Na2Hf2O5 (P4/mmm)
functional: SevenNet-l3i5 (machine-learned potential)
formation energy from the elements: -2.8 eV/atom

MgZnSn2O6 (R3)
functional: DFT (r2SCAN)
hole effective mass (harmonic mean over directions): 2.088 m0
G_VRH: 68.95 GPa
Hill-averaged Young's modulus: 181.5 GPa
C11: 308.7 GPa
C12: 141.9 GPa

WMoRu3Co3 (Pm, monoclinic)
functional: DFT (LDA)
remark: doubtful: it includes the strain energy of another functional's geometry
formation energy from the elements: -0.1 eV/atom

Bi2FeAlO6 (R3, rhombohedral), +2.25% [0001] uniaxial strain
functional: MACE-MPA-0 (machine-learned potential)
remark: not the ground state
average volume per atom: 13 Å^3/atom

cubic perovskite cesium cadmium fluoride
functional: DFT-PBEsol
remark: doubtful
hole effective mass (harmonic mean over directions): 0.932 m0

SbVC2, sheet
functional: rev-vdW-DF2
remark: doubtful
E_vac − E_VBM: 6.1 eV

InAlO3 (R32)
functional: DFT-PBE
remark: doubtful: it includes the strain energy of another functional's geometry
formation energy from the elements: -2.2 eV/atom

trigonal yttrium oxysulfide, +2% biaxial strain in (11-20), no Poisson relaxation
functional: DFT-PBEsol
hole effective mass (harmonic mean over directions): 0.919 m0

In2GaSc3N6 (Cm, monoclinic)
functional: DFT-PBEsol
effective mass of electrons: 0.28 m0

cooperite (platinum(II) sulfide), +3% isotropic strain within the (100) plane
functional: DFT (r2SCAN)
lowest q = 0 optical phonon frequency ν_opt (minus sign if imaginary): 100.5 cm^-1

InB3N4 (P-6m2)
functional: PBE+D3(BJ)
remark: doubtful
DOS near E_F (about ±0.2 eV): 0.132 states/eV per atom

PdNiAl4 (P4/mmm, tetragonal)
functional: DFT (LDA)
DOS near E_F (about ±0.2 eV): 0.456 states/eV per atom